Computed values

Task: estimate the HSE06 on r²SCAN+rVV10 geometries result for Hf$_{0.5}$Zr$_{0.5}$O$_2$ (polar orthorhombic Pca2₁) doped with Ca on 3.12% of the cation sublattice and charge-balanced by vacancies on 1.56% of O sites ((001) film at +1% biaxial strain, one quasi-random Zr16Hf15CaO63 cell, lowest unconstrained path found for polarization reversal in 32 formula units) (remark: not checked against measurements; the path passes a structure below both polar states).
Answer: ferroelectric switching barrier 19.1 meV per formula unit

Task: estimate the DFT-LDA result for Hf$_{0.5}$Zr$_{0.5}$O$_2$ (polar orthorhombic Pca2₁) doped with La on 6.25% of the cation sublattice and charge-balanced by vacancies on 1.56% of O sites ((001) film at -2% biaxial strain, one quasi-random Hf15Zr15La2O63 cell, lowest unconstrained path found for polarization reversal in 32 formula units) (remark: not checked against measurements).
Answer: ferroelectric switching barrier 27.2 meV per formula unit

Task: estimate the r2SCAN meta-GGA result for wurtzite GaN with Ca on 8.33% of the cation sites and Hf on 8.33% of the cation sites (stress-free, one quasi-random Ga40Ca4Hf4N48 cell, lowest unconstrained path found for polarization reversal in 48 formula units) (remark: not checked against measurements).
Answer: ferroelectric switching barrier 88.5 meV per formula unit

Q: What does r2SCAN meta-GGA give for polar Pca2₁ ZrO$_2$ with cation-site fractions of 6.25% Ga and 6.25% Nb (stress-free, one quasi-random Zr28Ga2Nb2O64 cell, uniform polarization reversal with the polar and spacer layers swapping roles) (remark: not checked against measurements; another path to the same state is lower)?
A: The ferroelectric switching barrier is 44.0 meV per formula unit.